DFT results

With DFT (r2SCAN), we obtain for RbCdZrF₇ [Cmcm] a closest Zr–F contact distance of 2.02 angstrom, a closest Cd–F contact distance of 2.24 angstrom and a closest Rb–F contact distance of 2.96 angstrom.